Calculated properties

- H2CdO2, sheet, in-plane strain: -2%, biaxial: r²SCAN CBM depth below vacuum 1.70 eV
- Ba2ZrTiO6 [P4/mmm], under uniaxial strain of -2% in the [001] direction: r²SCAN unit-cell parameter a 5.812 Å, c 4.044 Å, calculated density 6.196 g/cm3, ⟨dNN⟩ 2.179 Å, shortest Ba–X distance (X in the first shell) 2.884 Å, longest Ba bond length in the first coordination shell 2.906 Å